With r²SCAN, we obtain for TiW$_{2}$CrN$_{4}$ (P3m1) (-3.6% biaxial strain in the (0001) plane) an average volume per atom of 9.1 A^3/atom.
Calculations on ScBi3Se4Te2 (Cm) with PET-OMat-S+D3(BJ) (machine-learned potential) (remark: without LO-TO splitting) yield a top zone-centre optical mode of 222 cm-1.
With r²SCAN, we obtain for MgLa$_{2}$CoCu (P4/mmm) (on the lattice of MgLa2CoAg) a density of states N(E) averaged over approximately E$_{F}$ ± 0.2 eV of 0.618 states/eV per atom and a largest atomic spin magnetic moment of 0.000 Bohr magnetons.
With HSE06, we obtain for Hg$_{3}$Cd$_{5}$S$_{7}$Se (P3m1) a formation energy of -0.54 eV atom⁻¹.
With r²SCAN, we obtain for NaAu$_{3}$ZrSe$_{2}$S$_{2}$ (Cmm2) (remark: doubtful: two programs disagree under PBEsol) a cell parameter a of 8.481 Å.
Calculations on GaSF (P3m1) (at 0.5 GPa) with vdW-DF2 yield an average volume per atom of 20.7 A^3/atom.
Calculations on ReSnTeS2Se (Cm) with PBEsol yield an average volume per atom of 23.2 A^3/atom.
With PET-MAD-S 1.6 (machine-learned potential), we obtain for antiperovskite Lu$_{3}$AlC a lowest zone-center optical phonon frequency (negative if imaginary) of 90.91 cm-1.
Calculations on ordered Si$_{0.5}$Ge$_{0.5}$ (P$\bar{4}$m2) (+1.5% biaxial strain in the (100) plane, other dimensions held) with PET-OMat-S (machine-learned potential) yield a strain energy per atom of 5.366 meV atom⁻¹ and a mean biaxial stress (tension positive) of 2.553 GPa.
Calculations on HfV$_{3}$O$_{6}$ (R$\bar{3}$) (-2.4% biaxial strain in the (0001) plane, other dimensions held) with PBEsol+DMFT yield a maximum long-time d-shell magnetic moment in the paramagnetic phase of 0.000 Bohr magnetons and a largest instantaneous d-shell magnetic moment of 1.614 Bohr magnetons.
With OFR2, we obtain for HfFeBC (P4/nmm) (+1.5% biaxial strain in the (001) plane) (remark: not the ground state) a density of states N(E) averaged over approximately E$_{F}$ ± 0.2 eV of 0.288 states/eV per atom, a spin polarization near E$_{F}$ of -40.55 % and a largest atomic spin magnetic moment of 1.446 Bohr magnetons.
With MS-PBEl, we obtain for AuLi2 (Immm) a formation energy of -0.48 eV atom⁻¹.
With SCAN, we obtain for PbGe3C2 (P3m1) (remark: doubtful: it includes the strain energy of another functional's geometry) a formation energy of 0.82 eV atom⁻¹.
With PBEsol, we obtain for Pt$_{5}$Zn$_{3}$ (Cmmm) (-2% uniaxial strain along [001]) an average volume per atom of 14.3 A^3/atom.
Calculations on Y$_{2}$NiPtGa$_{4}$Al$_{8}$ (I4/mmm) with SevenNet-l3i5 (machine-learned potential) yield a bulk elastic modulus of 98 GPa.
Calculations on Mn$_{3}$Ni$_{7}$ (C2/m) with HSE06 (remark: not the ground state) yield a magnetic moment of 1.66 Bohr magnetons per atom.
With HSE06, we obtain for SnHgZn2S4 (I-42m) a formation energy of -0.48 eV atom⁻¹.
With PET-OMat-S (machine-learned potential), we obtain for CaMnCl6 (R-3) an elastic stiffness c44 of 17.02 GPa, a Voigt-Reuss-Hill Poisson ratio ν$_{VRH}$ of 0.238, a polycrystalline longitudinal sound velocity of 3.645 km s⁻¹, an aggregate shear-wave velocity V$_{S}$ of 2.138 km s⁻¹ and a Debye temperature (elastic) of 241.0 K.
With rev-vdW-DF2, we obtain for GeAs$_{2}$Te$_{4}$ (R$\bar{3}$m) (R-3m order with 20% unlike pairs) a density of states N(E) averaged over approximately E$_{F}$ ± 0.4 eV of 0.198 states/eV per atom and a total energy minus that of the R$\bar{3}$m configuration in which 40% of pairs are unlike of -2.024 meV atom⁻¹.
With vdW-DF-cx, we obtain for Cu$_{2}$Al$_{3}$ (P$\bar{3}$m1) (+2.4% uniaxial strain along [1-100]) an average volume per atom of 15.0 A^3/atom.
With PBEsol, we obtain for YCu$_{4}$Ga (Cmmm) a bulk elastic modulus of 122 GPa.
With LAK, we obtain for LaFe2Ga (P63/mmc) (on the lattice of LaFe2Si) a density of states N(E) averaged over approximately E$_{F}$ ± 0.2 eV of 0.633 states/eV per atom, a spin polarization near E$_{F}$ of 8.13 % and a largest atomic spin magnetic moment of 2.552 Bohr magnetons.
With PET-OMat-S (machine-learned potential), we obtain for L10 TiRh a bulk elastic modulus of 184 GPa.
Calculations on Nb$_{4}$GaC$_{2}$P (P$\bar{6}$m2) with optPBE-vdW yield a density of states N(E) averaged over approximately E$_{F}$ ± 0.2 eV of 0.391 states/eV per atom.
With r²SCAN, we obtain for ErAuCu$_{4}$ (F$\bar{4}$3m) a density of states N(E) averaged over approximately E$_{F}$ ± 0.2 eV of 0.721 states/eV per atom, a spin polarization near E$_{F}$ of -22.59 % and a largest atomic spin magnetic moment of 2.845 Bohr magnetons.
Calculations on EuAgTeF (P4/nmm) (-3% uniaxial strain along [110]) with MACE-MPA-0 (machine-learned potential) yield a strain energy per atom of 3.997 meV atom⁻¹ and a uniaxial stress (+ tensile, − compressive) of -1.909 GPa.
Calculations on MgZnPbCrO$_{6}$ (R3) with PBEsol+SOC yield a calculated E$_{gap}$ of 0.63 eV.
With r²SCAN, we obtain for Na$_{2}$SiSe$_{3}$ (P2$_{1}$/c) an average volume per atom of 26.2 A^3/atom.
With LDA, we obtain for Hf$_{4}$Zr$_{2}$CoBi$_{2}$ (Amm2) a formation energy of -0.38 eV atom⁻¹.
Calculations on InGa$_{3}$Al$_{3}$Sb$_{7}$ (R3m) with TM yield a calculated minimum direct energy gap of 0.278 eV.
With r²SCAN, we obtain for Sr$_{2}$Pt$_{3}$LiAs$_{4}$ (P$\bar{4}$m2) a density of states N(E) averaged over approximately E$_{F}$ ± 0.2 eV of 0.352 states/eV per atom.
With r2SCAN+D4, we obtain for Al$_{4}$P$_{3}$Bi (I$\bar{4}$2m) (on the lattice of Ga4P3Bi) a calculated E$_{gap}$ of 1.05 eV.